When WO3 (P21/c) is measured, the smallest direct gap is 3.5 eV (direct optical gap, photoelectrochemical). Within r2SCAN+U, tungsten trioxide (WO3) (I-42d, #122) is found to have a theoretical least direct gap of 3.75 eV.
Within Boltzmann equation in r2SCAN, orthorhombic vanadium(III) phosphate (Cmcm, #63) (temperature: 300) is found to have a mean width of the phonons, as a share of their frequency, at 300 K by the Boltzmann equation in r2SCAN of 0.86 % and a share of the lattice thermal conductivity that is tunnelling between modes at 300 K by the Boltzmann equation in r2SCAN of 1.19 %.
Within r2SCAN+rVV10, BeCsSb (I4/mmm, #139) is found to have a formation energy of -0.20 eV per atom.
Within r2SCANh, Mo4Tl2O13 (P6_3, #173) is found to have a theoretical least direct gap of 2.82 eV, a theoretical band gap with spin-orbit coupling of 2.76 eV and a density of 5.00 g/cm³.
Within r2SCAN+rVV10, cadmium chloride (CdCl2) (R-3m, #166) (temperature: 300) is found to have a lattice thermal conductivity in its best direction at 300 K by the Boltzmann equation in r2SCAN of 3.71 W/(m K), a mean lattice thermal conductivity with one isotope of each element at 300 K by the Boltzmann equation in r2SCAN of 2.81 W/(m K), a share of the heat-carrying phonons' scattering that is by four-phonon collisions at 300 K by the Boltzmann equation in r2SCAN of 12.7 %, a free path beyond which half of the heat is carried at 300 K by the Boltzmann equation in r2SCAN of 19.9 nm, a lattice thermal conductivity along a at 300 K by the Boltzmann equation in r2SCAN of 3.71 W/(m K) and a lattice thermal conductivity along b at 300 K by the Boltzmann equation in r2SCAN of 3.71 W/(m K).
Within r2SCAN, CdYLa8 (P4/m, #83) is found to have a net magnetic moment of 0.00 μB per atom.
Within Boltzmann equation in PET-MAD, on a structure that the potential relaxed and DFT didn't, Rb2Si4O9 (P-1, #2) (temperature: 300) is found to have a share of the lattice thermal conductivity that is tunnelling between modes at 300 K by the Boltzmann equation in a learned potential of 36.60 %, a share of the heat-carrying phonons' scattering that is by four-phonon collisions at 300 K by the Boltzmann equation in a learned potential of 22.9 %, a free path beyond which half of the heat is carried at 300 K by the Boltzmann equation in a learned potential of 1.7 nm, a lattice thermal conductivity along a at 300 K by the Boltzmann equation in a learned potential of 1.92 W/(m K), a lattice thermal conductivity along b at 300 K by the Boltzmann equation in a learned potential of 0.70 W/(m K) and a lattice thermal conductivity along c at 300 K by the Boltzmann equation in a learned potential of 0.98 W/(m K).
Within r2SCAN+rVV10, CuLi3O2F2 (C2/m, #12) is found to have a density of 3.76 g/cm³, an energy above competing phases of 38 meV/atom and a cohesive energy of 4.27 eV/atom.